First-principles data

NO adsorbed on Ru/Si-terminated CsCl-type RuSi(110); rev-vdW-DF2 (remark: this method missed its lab check); adsorption energy E_ads (negative = bound) -2.03 eV; formation energy referenced to gas-phase NH3, H2O and H2 2.18 eV
Si3N4 (amorphous, surface NH2: 4.3 nm⁻², surface NH: 4.3 nm⁻²), etch step (*N)2SiF2 + HCl(g) → (*N)SiClF2 + *NH (HCl breaking the Si-N back bond; once the site has reacted with 1 HF), site: Si, initial bonds: F 1.59 Å, F 1.61 Å, N 1.73 Å, N 1.75 Å, bond broken: 1.73 Å, cell area: 1.16 nm²; r2SCAN+rVV10 (remark: its edge-sharing tetrahedra may be unusually reactive; one patch of a glass that a learned potential made; one site of one small amorphous model; the surface is metastable, as it has a lower form); outward dipole moment of the cell with the products adsorbed, relative to the unreacted surface -0.05 e Å
OH-terminated α-cristobalite SiO2(101) (single silanols, 4.9 OH/nm²), inhibitor layer of (dimethylamino)trimethylsilane (bound by SiMe3(NMe2) + H* → SiC3H9* + C2H7N), 1.63 nm² supercell; rev-vdW-DF2//r2SCAN+rVV10 (remark: r2SCAN+rVV10 missed its lab check on layers' densities and losses); saturation uptake per unit area, until sites run out or further molecules gain over 0.5 eV less than the first 2.5 molecules per nm²
cyclo[C(CH3)CH2CH2CHCHCH]* → cyclo[C(CH3)CH2CHCHCHCH]* + H* on Mo(110); harmonic transition-state theory on RPBE//rev-vdW-DF2; log10 of the forward rate constant in s⁻¹ at 200 °C 11.8; log10 of the forward rate constant in s⁻¹ at 300 °C 12.1; log10 of the forward rate constant in s⁻¹ at 400 °C 12.3; 300 °C reverse rate constant per site at unit coverages, log10(k/s⁻¹) 6.6; log10 of the reaction probability per incident gas molecule at 300 °C -0.2
a-InGaZnO4 cooled at a rate of 3 × 10¹² K/s, O atom (bonded to 1 In, 1 Ga and 1 Zn at 1.80 to 2.19 Å), sample 4, generated by quenching, no defect introduced; HSE06 on r2SCAN geometries (remark: such values missed their lab check; a learned potential made the glass); ¹⁷O QCC (C_Q) -4.40 MHz
copper–lutetium neutral-atom pair in isolation, lowest-lying state found, measured from the free-atom dissociation limit; scalar-relativistic LDA (remark: not checked against measurements); pair potential V(r) at r = 1.4 Å 18.25 eV; pair potential V(r) at r = 1.5 Å 10.62 eV; pair potential V(r) at r = 1.6 Å 5.849 eV; pair potential V(r) at r = 1.8 Å 0.652 eV; pair potential V(r) at r = 2 Å -1.726 eV; pair potential V(r) at r = 2.2 Å -2.760 eV
AlCl3 adsorbed on bare NiAl(110), coverage 1.08 per nm², intact; vdW-DF2 (remark: the same calculation in r2SCAN+rVV10 missed its lab check; counts from the monomer, though the vapour can be largely dimers); adsorption energy (negative if bound) -1.01 eV
hafnium oxide (P21/c), tensile loading ∥ [001], lateral and shear stresses relaxed, baddeleyite structure, a < b < c, monoclinic angle β = 100°; HSE06 on r2SCAN geometries (remark: on a coarse k-mesh that may miss the band edges); band-gap energy at the highest point of the r2SCAN stress–strain curve 5.92 eV
amorphous Al2O3 surface with an OH density of 7.2 nm⁻², bis(cyclopentadienyl)dihydridomolybdenum adsorbed, 1.11 nm² supercell; r2SCAN+rVV10 (remark: one patch of a glass that a learned potential made; the slab has a lower form); change in the cell's dipole moment on adsorption (positive if its positive end points outward) 0.59 e Å; zero-point vibrational energy correction to E_ads 0.03 eV; molar entropy of adsorption (harmonic) at 250 °C and 1 bar -180 J/(mol K)
Pd5Sr (P6/mmm); PBEsol (remark: not checked against measurements); Fermi surface area (both spin channels included) 31.2 Å⁻²; ⟨v_F⟩ 4.47 ×10⁵ m/s; Fermi-level DOS per atom 0.883 states/(eV atom)
sinoite (disilicon dinitride oxide), N vacancy, charge +2, spin 1/2, about C1 symmetry, nucleus: Si with 1 O at 1.59 Å and 2 N at 1.68 to 1.69 Å, 3.09 Å from the atom with the most spin; HSE06 (remark: this charge is never the stable one); local spin population from Voronoi analysis 0.275 electrons; net s-electron spin within the atom's projector augmented-wave sphere 0.016 electrons; site-projected net spin of p character (PAW sphere) 0.051 electrons; d-projected spin magnetization within the atom's PAW sphere 0.017 electrons
diamond cubic silicon (Fd-3m), substitutional Pd impurity, charge-state-specific ground-state geometry; DD-r2SCAN; trace of the relaxation volume tensor for q = +2, E_F at the VBM -0.4 Å³; Ω_rel for q = +2 with E_F at the conduction-band minimum -5.9 Å³; dE_f/dε_∥ ((001) biaxial strain, tension positive, charge state +2, E_F = E_VBM) 3 meV/%; formation energy strain slope, uniaxial tension ∥ [110], q = +2, E_F − E_VBM = 0 2 meV/%